First-principles data

We ran DFT (LDA) on Ca2Zn2AsPH2 (space group Cm) (remark: doubtful: it includes the strain energy of another functional's geometry) and found that its E$_{mix}$ (ref. CaZnPH and CaZnAsH, both P63mc) is 1.749 meV/atom.